Compound & Symmetry & System & Functional & Remark & Result \\
\hline
rutile tin dioxide & P4_2/mnm & sulfur substitutional on oxygen (S_O), spin-polarized, total moment 0 μB at charge state +6 and 1 μB at charge state +5, not the lowest-energy structure but a metastable one at charge state +5 & HISS & it has rearranged away from the named sites; one charge is never the lowest (negative U); the same atoms are lower as another defect; an unsure charge correction; one vibration describes it poorly; such barriers missed their lab check, and real ones can be far lower & classical thermal barrier for hole capture from the 1D configuration-coordinate model, starting charge state +5 0.12 eV \\
hexagonal La2O3 & P-3m1 & N on O's site, net spin 1 μB at charge +2 and 0 μB at charge +1 & HSE06 hybrid DFT & one charge is never the lowest (negative U); such barriers missed their lab check, and real ones can be far lower & classical barrier for electron capture at charge state +2 (configuration-coordinate diagram) 0.96 eV; non-radiative electron-capture barrier by Marcus theory, starting from charge state +2 0.72 eV \\
gallium arsenide & - & gallium–vacancy defect pair (Ga_As–V_As), spin-polarized, total moment 0 μB at charge state +1 and 1 μB at charge state 0, not the lowest-energy structure but a metastable one at charge state 0 & r2SCAN meta-GGA & such barriers missed their lab check, and real ones can be far lower & classical thermal barrier for hole capture from the 1D configuration-coordinate model, starting charge state 0 0.00 eV \\
gallium phosphide & - & osmium substitutional on gallium (Os_Ga), total magnetic moment 2 μB for q = -1 and 3 μB for q = -2 & HSE06 hybrid DFT & the spin is unsure; such barriers missed their lab check, and real ones can be far lower & classical barrier for electron capture at charge state -1 (configuration-coordinate diagram) 0.04 eV; non-radiative electron-capture barrier by Marcus theory, starting from charge state -1 0.03 eV \\
IGZO & P2/m & tin–vacancy defect pair (Sn_Ga–V_In), ordered cation arrangement, at the In site with 6 O nearest neighbours, mean distance 2.19 Å, net magnetization 2 μB in charge state 0 and 1 μB in charge state -1 & DD-r²SCAN & one charge is never the lowest (negative U); the same atoms are lower as another defect; from an extrapolated curve; such barriers missed their lab check, and real ones can be far lower & classical barrier for electron capture at charge state 0 (configuration-coordinate diagram) 0.21 eV; classical thermal barrier for hole capture from the 1D configuration-coordinate model, starting charge state -1 0.08 eV \\
HZO & Pc & magnesium–vacancy defect pair (Mg_Hf–V_O), O position, neighbour shell 2 Hf + 1 Zr averaging 2.11 Å, spin moment 0 μB at q = 0, 1 μB at q = -1 & DD-r²SCAN & from an extrapolated curve; such barriers missed their lab check, and real ones can be far lower & classical barrier for electron capture at charge state 0 (configuration-coordinate diagram) 0.05 eV \\
zincblende zinc sulfide & F-43m & nitrogen substitutional on sulfur (N_S), total magnetic moment 1 μB for q = 0 and 0 μB for q = -1 & DD-r²SCAN & one vibration describes it poorly; such barriers missed their lab check, and real ones can be far lower & classical barrier for electron capture at charge state 0 (configuration-coordinate diagram) 0.92 eV \\
aluminum nitride & - & sulfur substitutional on nitrogen (S_N), total magnetic moment 0 μB for q = +1 and 1 μB for q = 0 & HSE06 hybrid DFT & from an extrapolated curve; such barriers missed their lab check, and real ones can be far lower & classical barrier for electron capture at charge state +1 (configuration-coordinate diagram) 0.19 eV; non-radiative electron-capture barrier by Marcus theory, starting from charge state +1 0.19 eV \\